At the MS-B86bl level, Sc(Sb) in A7 Sb (1.85% Sc doping) (remark: doubtful: the k-mesh, or the interpolation on it, may be too coarse) shows an average DOS within approximately ±0.4 eV of the Fermi level of 0.195 states/eV per atom.
According to DFT-PBEsol, Cr(Zn) in orthorhombic Cu₂S₄SiZn (Pmn2₁) (1 in every 4 substituted) has a substitution energy of 1.39 eV.
At the DFT-r2SCAN level, Cᵢ[0] in trigonal C₂N₃Ta₄W (P3m1) (40-atom supercell) (remark: doubtful: the average over energy may be far from the value at the Fermi level itself, and can even change the other way) shows an average DOS within approximately ±0.4 eV of the Fermi level of 0.237 states/eV per atom.
According to DFT-HSE06, tetragonal CaCuGa₂Pd(100) (I4̄m2) (6.4 Å slab) has a calculated E_gap of 0.00 eV.
At the DFT-r2SCAN level, V(Y)[0] (14-fold site) in tetragonal AuRh₃Y₄ (P4/mmm) (32-atom supercell) shows a mean outward relaxation of the nearest neighbours around the defect of 0.006 Å and a maximum change in position of a host atom of 0.357 Å.
According to DFT (LDA), Hf2Te3SCl4 (Cm) (remark: doubtful: it includes the strain energy of another functional's geometry) has an E_form of -1.32 eV/atom.
According to DFT-r2SCAN, ZrBrCl (R3m) has a me* of 0.70 m_0.
According to DFT-PBEsol, monoclinic Bi₂In₃La(001) (C2/c) (18.4 Å slab) has a work function Φ of 3.91 eV.